Simulation summary

monoclinic ordered Ta0.5Nb2.5N5 (space group Cm); PBE0@PBE; calculated E_gap: 2.67 eV
hexagonal TiO2 (space group P6_222); r2SCAN; length of lattice vector a: 5.710 Å; unit-cell parameter c: 6.274 Å; mass per unit volume: 2.245 g cm⁻³; mean distance to the closest neighbouring atom: 1.808 Å; minimum nearest-neighbour distance: 1.808 Å; vs lab value: TiO2 (rutile, P42/mnm): density 4.23 g/cm³
Ag2GaAlO4 (space group P-3m1), Si substituting for Ga, 1 in 4; MACE-MPA-0 (machine-learned potential); ΔE_sub: -1.80 eV
tetragonal CoCu3 (space group P4/mmm), (110) surface plane, 7.0-Å-thick slab; MACE-MPA-0 (machine-learned potential); surface energy γ: 1.60 J m⁻²
rhombohedral ordered Sc0.5In0.5N (space group R-3m); MACE-MPA-0 (machine-learned potential); volume: 12.2 Å^3/atom
monoclinic LuTaO4 (space group Pc), (010) surface plane, 5.1-Å-thick slab; PBE; mean distance to the closest neighbouring atom: 1.953 Å; height difference between the highest and lowest nuclei in the film: 4.369 Å; minimum nearest-neighbour distance: 1.842 Å
cubic Pd (space group Fm-3m), neutral carbon at an interstitial site, relative to the pure elements, supercell of 27 atoms; PBE; E_form: 0.54 eV
tetragonal InAgTe2 (space group P-42_1m), (100) surface plane, 11.0-Å-thick slab; r2SCAN; ionisation energy: 5.32 eV
tetragonal Zr3Ga2 (space group P4/mbm), (100) surface plane, 3.6-Å-thick slab; LDA; electronic density of states near the Fermi level (within about 0.2 eV): 1.561 states/eV per atom
trigonal TaMoN2 (space group P-3m1); PBEsol; length of lattice vector a: 2.865 Å; unit-cell parameter c: 5.736 Å
orthorhombic Ta2O5 (space group Pmmn), (010) surface plane, 13.0-Å-thick slab; PBEsol; calculated E_gap: 0.93 eV; vs lab value: bulk Ta2O5 (phase not stated): band gap 4.0 eV
orthorhombic RuRhCoAl3 (space group Amm2); PBEsol; formation energy: -0.80 eV/atom
orthorhombic ordered Hf0.5Ti0.5O2 (space group P2_12_12), (010) surface plane, 5.1-Å-thick slab; HSEsol; electron affinity: 3.29 eV
rhombohedral ordered Ga0.5Al0.5N (space group R-3m), neutral gallium-on-aluminum antisite, periodic cell with 32 atoms; PBEsol; mean outward relaxation of the nearest neighbours around the defect: 0.034 Å; largest displacement of a host atom: 0.034 Å
Al4P3As (space group R3m), (11-20) surface, 9.8 Å film; PBE+D3(BJ); electron affinity: 4.62 eV
rhombohedral ordered Ge1.5Si1.5N4 (space group R3), neutral nitrogen vacancy (next to 3 Si), relative to the pure elements, supercell of 28 atoms; PBE; E_form: 5.08 eV